Calculated properties

[r²SCAN+rVV10] Al2In4N5P [Cm, monoclinic], (001) in-plane biaxial strain of +1.2%: DOS within ~0.4 eV of E_F = 0.052 states/eV per atom